DFT results

At the r2SCAN meta-GGA level, Bi₆ZrO₈(PO₄)₂ (C2) (remark: signs depend on the cell's orientation) shows a purely electronic Pockels coefficient r43 of 0.09 pm/V, a purely electronic Pockels coefficient r61 of 0.17 pm/V, a purely electronic Pockels coefficient r32 of 0.09 pm/V, a purely electronic Pockels coefficient r12 of 0.18 pm/V, a purely electronic Pockels coefficient r22 of 0.26 pm/V and a purely electronic Pockels coefficient r52 of -0.01 pm/V.
According to r2SCAN with spin–orbit coupling, p-type conduction in Ga₂S₃ (gallium(III) sulfide) (Imm2) has an absolute Seebeck coefficient S(T = 300 K) at doping level N = 1e+18 cm⁻³ of 577 μV/K, an absolute Seebeck coefficient S(T = 300 K) at doping level N = 1e+19 cm⁻³ of 380 μV/K, an absolute Seebeck coefficient S(T = 300 K) at doping level N = 1e+20 cm⁻³ of 194 μV/K and an absolute Seebeck coefficient S(T = 300 K) at doping level N = 1e+21 cm⁻³ of 64 μV/K.
At the r2SCAN+rVV10 level, Ca5Al2Sb6 (Pbam) (at 600 K) shows a force from third-order IFCs as % of that from second-order IFCs at classical thermal displacements of 28, a percent of heat-carrying phonon scattering due to four-phonon processes of 13 and a percentage of κ_lat carried by phonon coherences of 19.
At the r2SCAN meta-GGA level, Ba₅Bi₂O₁₀ (Cc) shows a position of the strongest Raman peak of 624 cm⁻¹, a percentage share of the strongest Raman line in the spectrum's area of 31, a scattering efficiency per unit path length and solid angle of the strongest Raman peak of 960 ×10⁻⁹ per cm per sr, a total Raman efficiency S_tot of 3200 ×10⁻⁹ per cm per sr and a mean ε_∞ of 4.10.
According to HSE06 with spin–orbit coupling, p-type conduction in Sr₂In₂O₅ (C2/m) has an absolute Seebeck coefficient S(T = 900 K) at doping level N = 1e+18 cm⁻³ of 781 μV/K, an absolute Seebeck coefficient S(T = 900 K) at doping level N = 1e+19 cm⁻³ of 583 μV/K, an absolute Seebeck coefficient S(T = 900 K) at doping level N = 1e+20 cm⁻³ of 385 μV/K and an absolute Seebeck coefficient S(T = 900 K) at doping level N = 1e+21 cm⁻³ of 192 μV/K.
According to r2SCAN meta-GGA, MgCdS₂ (I4̄2d) (temperature: 300 K) has a median MFP of heat-carrying phonons of 230 nm, a κ-weighted median phonon speed of 2.4 km s⁻¹ and a median heat-carrier lifetime of 100 ps.
According to r2SCAN+U, Ni₃PdO₆ (R3) (remark: may be too low, without LO-TO splitting) has a high-frequency edge of the phonon DOS of 632 cm⁻¹.
At the r2SCAN meta-GGA level, La₂SnO₅ (Pnma) shows a static dielectric constant of 20.
According to r2SCAN+U, Ca₃Mg₂Fe(CO₃)₆ (P1̄) (temperature: 600 K) has a force from third-order IFCs as % of that from second-order IFCs at classical thermal displacements of 18 and a percent of heat-carrying phonon scattering due to four-phonon processes of 25.
At the HSE06 with spin–orbit coupling level, mobile electrons in C₁₂H₁₂F₄O₈Zn (P1̄) shows an absolute Seebeck coefficient S(T = 300 K) at doping level N = 1e+18 cm⁻³ of -663 μV/K, an absolute Seebeck coefficient S(T = 300 K) at doping level N = 1e+19 cm⁻³ of -465 μV/K, an absolute Seebeck coefficient S(T = 300 K) at doping level N = 1e+20 cm⁻³ of -268 μV/K and an absolute Seebeck coefficient S(T = 300 K) at doping level N = 1e+21 cm⁻³ of -74 μV/K.
At the r2SCAN meta-GGA level, TiGeSi (Cmcm) shows a plasma frequency ω_p of 3.0 eV, a ⟨v_F²⟩^(1/2) of 0.48 ×10⁶ m/s, a N(E_F) for both spins of 0.24 per eV per atom, an EPC constant λ of 0.18, an electron-phonon coupling parameter for transport of 0.18 and a phonon energy at 50% of the integrated transport EPC strength λ_tr of 34 meV.
At the r2SCAN meta-GGA level, Co₂₁Ge₂B₆ (Fm3̄m) shows a mean linear expansion coefficient α at 100 K of 6.3 ppm/K, a mean linear expansion coefficient α at 200 K of 10.6 ppm/K, a mean linear expansion coefficient α at 300 K of 12.3 ppm/K, a mean linear expansion coefficient α at 400 K of 13.1 ppm/K, a mean linear expansion coefficient α at 500 K of 13.6 ppm/K and a mean linear expansion coefficient α at 700 K of 14.1 ppm/K.
According to r2SCAN+rVV10, YbI₂ (ytterbium(II) iodide) (P3̄m1) (temperature: 300 K) has a median speed of heat-carrying phonons along the highest-κ direction of 1.0 km s⁻¹ and a κ-weighted median phonon lifetime for transport along the most conductive direction of 17 ps.
At the HSE06 with spin–orbit coupling level, electrons in BaMo2O5(SeO3)2 (Cmc21) shows an absolute Seebeck coefficient S(T = 900 K) at doping level N = 1e+18 cm⁻³ of -730 μV/K, an absolute Seebeck coefficient S(T = 900 K) at doping level N = 1e+19 cm⁻³ of -532 μV/K, an absolute Seebeck coefficient S(T = 900 K) at doping level N = 1e+20 cm⁻³ of -333 μV/K and an absolute Seebeck coefficient S(T = 900 K) at doping level N = 1e+21 cm⁻³ of -132 μV/K.
According to r2SCAN meta-GGA, Na₂MoO₃(SeO₃) (P2₁3) has a single-axis rms displacement u_rms (Na, 298 K) of 0.133 angstrom, a single-axis rms displacement u_rms (Mo, 298 K) of 0.091 angstrom, a single-axis rms displacement u_rms (Se, 298 K) of 0.090 angstrom and a single-axis rms displacement u_rms (O, 298 K) of 0.119 angstrom.
According to r2SCAN meta-GGA, Ga₂Al₂As₂O₉ (Pbam) has an As a-axis RMS displacement at 298 K of 0.065 angstrom, a √⟨u_b²⟩ of As at 298 K of 0.064 angstrom, a root-mean-square displacement of arsenic along the c axis at 298 K of 0.067 angstrom, an O a-axis RMS displacement at 298 K of 0.087 angstrom, a √⟨u_b²⟩ of O at 298 K of 0.085 angstrom and a root-mean-square displacement of oxygen along the c axis at 298 K of 0.089 angstrom.
At the r2SCAN+rVV10 and r2SCAN level, InAlSb2 (R3m) (remark: signs depend on the cell's orientation) shows a d15 of 2.2 pC/N, a d22 of 1.0 pC/N, a d31 of 0.6 pC/N and a d33 of -1.1 pC/N.
According to r2SCAN with spin–orbit coupling, electrons in CdP2 (I4122) (remark: The undoped crystal's own electrons and holes change the coefficient by 10 μV/K or more up to 10¹⁸ per cm³ at 900 K, and the second set's often at heavier doping and lower temperature too. Those values hang on the gap, and on giving electrons and holes the same relaxation time. r2SCAN usually makes a gap too narrow. HSE06 gives these bands a gap of 1.36 eV) has an absolute Seebeck coefficient S(T = 600 K) at doping level N = 1e+18 cm⁻³ of -494 μV/K, an absolute Seebeck coefficient S(T = 600 K) at doping level N = 1e+19 cm⁻³ of -299 μV/K and an absolute Seebeck coefficient S(T = 600 K) at doping level N = 1e+20 cm⁻³ of -127 μV/K.
At the r2SCAN meta-GGA level, Mg₂(SeO₃)F₂ (Pnma) (remark: without LO-TO splitting) shows a highest phonon wavenumber at q = 0 (without LO–TO splitting) of 867 cm⁻¹.
According to HSE06 hybrid DFT, C₄H₃Cl₄O₄Rb (P1̄) has an electronic part of the relative permittivity (ε_el) of 2.50, a RI of 1.58, a birefringence δ of 0.113, a reflectivity below the band gap of 0.051 and an electronic polarizability of 19.3 Å³ per formula unit.
At the r2SCAN and r2SCAN+rVV10 level, C₅H₁₀ErNO₈ (P2₁) shows a static dielectric constant of 6.
According to HSE06 with spin–orbit coupling, mobile electrons in Ba₂InO₃F (P4/nmm) has an absolute Seebeck coefficient S(T = 900 K) at doping level N = 1e+18 cm⁻³ of -527 μV/K, an absolute Seebeck coefficient S(T = 900 K) at doping level N = 1e+19 cm⁻³ of -331 μV/K and an absolute Seebeck coefficient S(T = 900 K) at doping level N = 1e+20 cm⁻³ of -156 μV/K.
According to r2SCAN meta-GGA, Cd₂BeO₃ (Cmc2₁) has an average on-site force constant of Cd of 150 N/m, an average on-site force constant of Be of 221 N/m and an average on-site force constant of O of 196 N/m.
At the HSE06 with spin–orbit coupling level, mobile electrons in YBiS₃ (P2₁/m) shows an absolute Seebeck coefficient S(T = 300 K) at doping level N = 1e+18 cm⁻³ of -577 μV/K, an absolute Seebeck coefficient S(T = 300 K) at doping level N = 1e+19 cm⁻³ of -380 μV/K, an absolute Seebeck coefficient S(T = 300 K) at doping level N = 1e+20 cm⁻³ of -190 μV/K and an absolute Seebeck coefficient S(T = 300 K) at doping level N = 1e+21 cm⁻³ of -48 μV/K.
According to HSE06 with spin–orbit coupling, mobile electrons in ZnTa₂O₆ (zinc tantalate) (C2/m) has an absolute Seebeck coefficient S(T = 900 K) at doping level N = 1e+18 cm⁻³ of -848 μV/K, an absolute Seebeck coefficient S(T = 900 K) at doping level N = 1e+19 cm⁻³ of -649 μV/K, an absolute Seebeck coefficient S(T = 900 K) at doping level N = 1e+20 cm⁻³ of -451 μV/K and an absolute Seebeck coefficient S(T = 900 K) at doping level N = 1e+21 cm⁻³ of -253 μV/K.
At the HSE06 with spin–orbit coupling level, mobile electrons in YAuPb (F4̄3m) shows an absolute Seebeck coefficient S(T = 900 K) at doping level N = 1e+18 cm⁻³ of -47 μV/K, an absolute Seebeck coefficient S(T = 900 K) at doping level N = 1e+19 cm⁻³ of -50 μV/K, an absolute Seebeck coefficient S(T = 900 K) at doping level N = 1e+20 cm⁻³ of -84 μV/K and an absolute Seebeck coefficient S(T = 900 K) at doping level N = 1e+21 cm⁻³ of -98 μV/K.
According to r2SCAN+rVV10 and r2SCAN, Sr₂Ca₂SbAsO (I4mm) has a position of the strongest Raman peak of 128 cm⁻¹, a percentage share of the strongest Raman line in the spectrum's area of 42, a scattering efficiency per unit path length and solid angle of the strongest Raman peak of 250 ×10⁻⁹ per cm per sr, a total Raman efficiency S_tot of 610 ×10⁻⁹ per cm per sr and a mean ε_∞ of 7.08.
According to r2SCAN meta-GGA, Zr₃Pd₄ (R3̄) has a relative change in cell parameter a (%) for a relative volume change of 1% of 0.36 and a percentage change in lattice constant c for a volume change of 1% of 0.28.
At the r2SCAN+U and HSE06 level, Sr₂CrWO₆ (P2₁/c) shows a ν of the strongest IR band of 609 cm⁻¹, an integrated intensity of the strongest infrared absorption band of 1930 km/mol, a total intensity of the IR-active modes of 12270 km/mol and a wavenumber of the highest-lying longitudinal polar phonon of 764 cm⁻¹.
According to r2SCAN meta-GGA, MgZnS₂ (Pna2₁) has a conduction-band Fröhlich electron–phonon coupling constant of 0.741, an electron polaron binding energy of 35 meV, an electron-polaron mass m_pol of 0.28 m_0, a hole polaron coupling constant (Froehlich alpha) of 1.66, a polaron binding energy E_p (holes) of 80 meV and a m_pol (holes) of 2.2 m_0.
According to r2SCAN+U, NiTi₂O₅ (C2/c) (temperature: 300 K) has a median MFP of heat-carrying phonons of 38 nm, a κ-weighted median phonon speed of 3.9 km s⁻¹ and a median heat-carrier lifetime of 8.3 ps.
At the HSE06 hybrid DFT level, Cs₂RuO₄ (cesium ruthenate) (Pnma) shows an electronic part of the relative permittivity (ε_el) of 2.88, a RI of 1.70, a birefringence δ of 0.020, a reflectivity below the band gap of 0.067 and an electronic polarizability of 14.6 Å³ per formula unit.